a layer of atomic H on the Co/Si-terminated CoSi(100) surface (H areal density 10.3 atoms nm⁻²) was studied in rev-vdW-DF2 (remark: this method missed its lab check on pure metals; the clean slab may be magnetic; metastable, as a structure with two adatoms bonded lies lower), where its mean adsorption energy per H atom (H taken from gaseous ½ H2, negative if exothermic) equals -0.26 eV. Within r²SCAN+rVV10 on rescaled rev-vdW-DF2 geometries, a layer of atomic H on the Si-terminated NiSi2(111) surface (H areal density 9.8 atoms nm⁻²) (remark: the same calculation in rev-vdW-DF2 missed its lab check on pure metals) is found to have a mean adsorption energy per H atom (H taken from gaseous ½ H2, negative if exothermic) of -0.29 eV. Within RPBE on rescaled rev-vdW-DF2 geometries, a layer of atomic H on the Si-terminated tetragonal WSi2(112) surface (H areal density 9.7 atoms nm⁻²) (remark: the same calculation in rev-vdW-DF2 missed its lab check on pure metals) is found to have a mean adsorption energy per H atom (H taken from gaseous ½ H2, negative if exothermic) of -0.35 eV. a layer of atomic H on the Ru(0001) surface (10.5 H atoms/nm²) was studied in rev-vdW-DF2 (remark: this method missed its lab check on pure metals; metastable, as a structure with another adatom moved lies lower), where its mean adsorption energy per H atom (H taken from gaseous ½ H2, negative if exothermic) equals -0.55 eV. Within rev-vdW-DF2, a layer of atomic H on the Mo(110) surface (H areal density 10.7 atoms nm⁻²) (remark: this method missed its lab check on pure metals) is found to have a mean adsorption energy per H atom (H taken from gaseous ½ H2, negative if exothermic) of -0.70 eV.